Simulation summary

## t-PbZr$_{0.5}$Ti$_{0.5}$O$_3$(001) (space group P4mm) between Ir-terminated IrAl(001) electrodes in short circuit, 16 cation planes thick, ending in (Zr,Ti)O2 below and PbO above, ordered alloy, CsCl-type IrAl strained to fit the film, abrupt single-domain model, polarized toward the top interface, planes counted from the interface that the polarization points away from
r²SCAN+rVV10 results
remark: not checked against measurements; the electrode is strained by up to 5.7%
out-of-plane polar cation–anion displacement δ$_z$ in cation plane 7: 0.36 Å
out-of-plane polar cation–anion displacement δ$_z$ in cation plane 8: 0.48 Å
out-of-plane polar cation–anion displacement δ$_z$ in cation plane 9: 0.36 Å
out-of-plane polar cation–anion displacement δ$_z$ in cation plane 10: 0.48 Å
out-of-plane polar cation–anion displacement δ$_z$ in cation plane 11: 0.36 Å
out-of-plane polar cation–anion displacement δ$_z$ in cation plane 12: 0.48 Å

## short-circuited Al(001)/PbZr$_{0.5}$Ti$_{0.5}$O$_3$(001)/Al(001) capacitor with a tetragonal P4mm film, 16 cation planes thick, ending in (Zr,Ti)O2 below and PbO above, ordered alloy, fcc Al strained to fit the film, abrupt single-domain model, polarized away from the top interface, planes counted from the interface that the polarization points away from
r²SCAN+rVV10 results
remark: not checked against measurements
out-of-plane polar cation–anion displacement δ$_z$ in cation plane 7: 0.46 Å
out-of-plane polar cation–anion displacement δ$_z$ in cation plane 8: 0.34 Å
out-of-plane polar cation–anion displacement δ$_z$ in cation plane 9: 0.46 Å
out-of-plane polar cation–anion displacement δ$_z$ in cation plane 10: 0.34 Å
out-of-plane polar cation–anion displacement δ$_z$ in cation plane 11: 0.46 Å
out-of-plane polar cation–anion displacement δ$_z$ in cation plane 12: 0.34 Å

## t-KNbO$_3$(001) (space group P4mm) between Ni-terminated NiAl(001) electrodes in short circuit, 16 cation planes thick, ending in NbO2 below and KO above, CsCl-type NiAl strained to fit the film, abrupt single-domain model, polarized toward the top interface, reached by spontaneous reversal from the opposite polarity, planes counted from the interface that the polarization points away from
r²SCAN+rVV10 results
remark: not checked against measurements
out-of-plane polar cation–anion displacement δ$_z$ in cation plane 7: 0.15 Å
out-of-plane polar cation–anion displacement δ$_z$ in cation plane 8: 0.10 Å
out-of-plane polar cation–anion displacement δ$_z$ in cation plane 9: 0.15 Å
out-of-plane polar cation–anion displacement δ$_z$ in cation plane 10: 0.10 Å
out-of-plane polar cation–anion displacement δ$_z$ in cation plane 11: 0.15 Å
out-of-plane polar cation–anion displacement δ$_z$ in cation plane 12: 0.10 Å

## shorted FeCAP made of (001)-oriented Pca21 ZrO$_2$ and (111)-oriented, titanium-terminated TiN electrodes, 8 cation planes thick, rock-salt TiN strained to fit the film, abrupt single-domain model, polarization counted from cubic fluorite, with 1 O added for each outermost cation at its top interface, polarized away from the top interface, planes counted from the interface that the polarization points away from
r²SCAN+rVV10 results
remark: not checked against measurements
out-of-plane polar cation–anion displacement δ$_z$ in cation plane 7: 0.24 Å

## shorted thin-film capacitor of wurtzite-structured ZnO(0001) with N-terminated ZrN(111) as top and bottom electrodes, 8 cation monolayers, rocksalt ZrN epitaxially strained to the film, atomically sharp interfaces, monodomain, layers counted along P
r²SCAN+rVV10 results
remark: not checked against measurements
out-of-plane polar cation–anion displacement δ$_z$ in cation plane 7: 0.59 Å
out-of-plane polar cation–anion displacement δ$_z$ in cation plane 8: 0.62 Å

## shorted FeCAP made of (001)-oriented Pca21 HfO$_2$ and (111)-oriented, titanium-terminated TiN electrodes, 8 cation planes thick, rock-salt TiN strained to fit the film, abrupt single-domain model, polarization counted from cubic fluorite, with 1/2 O added and 1/2 H added for each outermost cation at its top interface, polarized away from the top interface, planes counted from the interface that the polarization points away from
r²SCAN+rVV10 results
remark: not checked against measurements
out-of-plane polar cation–anion displacement δ$_z$ in cation plane 7: 0.29 Å

## TiB$_2$(0001)/w-Zn$_{0.67}$Mg$_{0.33}$O(0001)/TiB$_2$(0001) junction in short circuit with B termination of both electrodes, t = 8 cation planes, ordered alloy with the scarcer cation in zigzag chains, TiB$_2$ (AlB$_2$ structure) with in-plane lattice set to the film's, abrupt interfaces, single ferroelectric domain, plane index counted from the interface P is directed away from
r²SCAN+rVV10 results
remark: not checked against measurements; the electrode is strained by up to 7.3%; an electrode reconstructed
out-of-plane polar cation–anion displacement δ$_z$ in cation plane 7: 0.66 Å
out-of-plane polar cation–anion displacement δ$_z$ in cation plane 8: 0.72 Å